Simulation summary

Q: What does r2SCAN give for crystalline AlAs (F-43m) containing 6.25 Ge_Al impurities per hundred Al sites (1.4×10²¹ cm⁻³) (regularly spaced neutral dopants, constrained to the pristine r2SCAN cell, no SO coupling) (remark: not checked against measurements; its carriers are neither clearly free nor bound)?
A: The theoretical mean energy of the majority-spin Ge s level in the gap (above the valence band edge) is 1.68 eV, the theoretical bottom of the majority-spin Ge s level in the gap (above the valence band edge) is 1.40 eV, the theoretical top of the majority-spin Ge s level in the gap (above the valence band edge) is 1.79 eV, the filling of the majority-spin Ge s level in the gap is 86 % and the share on Ge of the majority-spin Ge s level in the gap is 30 %.